DFT results

Calculations on Fe_5/Si(100)-p(2×2), clean, asymmetric dimers (lowest form found, unreacted with the surface) with r²SCAN+rVV10 (remark: this method missed its lab check; an atom lies within the surface; rests on an intact structure that is metastable against reacting with the surface; the flat form isn't level) yield a ΔE per atom relative to bulk metal of 0.78 eV and an average binding energy per atom of the supported cluster, free-atom reference (positive = bound) of 4.10 eV.
Calculations on the reaction Si-O + H2 → Si-H + H-O of one molecule with one Si-O bond in densified a-SiO2 (at one 1.62 Å bond picked as typical, with the attacked Si bonded to 4 O, and the leaving O to 2 Si at an angle of 137° to the bond) with r²SCAN+rVV10 (remark: this method missed its lab check on reaction energies; the glass is a bond-switching model) yield an energy change on reaction, starting from the free gas and the gas-free glass (negative when favoured) of 2.05 eV.
Calculations on interstitial Li at the threading edge (a-type) dislocation in AlN (P63mc) (Burgers vector 1/3⟨11-20⟩, line along [0001], glide plane (1-100), core structure: 4 ring, one defect per 10.0 Å of line) with dielectric-dependent r²SCAN hybrid on r²SCAN geometries (remark: the same calculation in r2SCAN missed its lab check in Si; the clean core has a lower form, which was corrected for; the core shifts or is rebuilt, so it depends on the defects' spacing) yield a defect–dislocation binding energy for q = +1, positive for attraction of 1.64 eV.
With HSE06 on r²SCAN geometries, we obtain for a Zn atom (bonded to 4 O; 3.77 Å from the defect) at interstitial H (charge -1; as H on metal; nearest metals Zn at 1.6 Å, In at 2.2 Å, Zn at 2.4 Å, In at 3.1 Å and Zn at 3.1 Å) in amorphous In-Zn oxide (In:Zn = 1:2) (remark: such values missed their lab check; a learned potential made the glass; usually not the lowest form at this charge; the sign means little, as η is near 1) a ⁶⁷Zn quadrupolar coupling constant C_Q of 9.2 MHz.